Calculations on a Σ5(210) grain boundary in Mo with S for its tight atom with PET-MAD (a learned potential, grain ang: 10.5) yield an E_seg per defect of -2.05 eV, a GB energy of 0.47 J/m² and an excess volume per unit grain boundary area of 0.873 Å.

Calculations on the Ru (21-30) grain boundary with O at interstitial site 1 with PET-MAD (a learned potential) yield an E_seg per defect of -1.69 eV and an excess volume per unit grain boundary area of 0.366 Å.

With PET-MAD (a learned potential, grain ang: 16, relaxed ang: 11), we obtain for the Cu Σ5(310) GB with three O interstitials (sites 1, 2 and 3) an E_seg per defect of -1.08 eV and an excess volume per unit grain boundary area of 1.49 Å.

With r²SCAN, we obtain for the Mo Σ17(530) GB (form 2, loose-site vacancy + tight-site vacancy) an E_seg per defect of -3.16 eV, a GB energy of 2.07 J/m², an excess volume per unit grain boundary area of 0.222 Å and a specific resistance γR of 0.827 fΩ m².

With r²SCAN, we obtain for a Σ9(114) grain boundary in Cu (structure 2) with S at interstitial site 2 an E_seg per defect of -0.16 eV, a GB energy of 0.68 J/m², an excess volume per unit grain boundary area of 0.762 Å and a specific resistance γR of 0.479 fΩ m².

With PET-MAD (a learned potential), we obtain for a (10-14) grain boundary in Ru with S in hole 1 an E_seg per defect of -1.72 eV, a GB energy of 0.55 J/m² and an excess volume per unit grain boundary area of 0.551 Å.

With r2SCAN (on a learned potential's structure, mesh ang: 32), we obtain for a Σ17(410) grain boundary in Cu, second form, with C for its tight atom an E_seg per defect of -1.08 eV and a GB energy of 0.6 J/m².

Calculations on a (21-30) GB in Ru (configuration 2) with interstitial C at site 1 with r2SCAN (on a learned potential's structure, coarse mesh, cutoff ev: 650) yield an E_seg per defect of -1.28 eV.

With r2SCAN (on a learned potential's structure, mesh ang: 32), we obtain for a Σ13(320) grain boundary in Mo, second form, with C in hole 2 an E_seg per defect of -2.54 eV.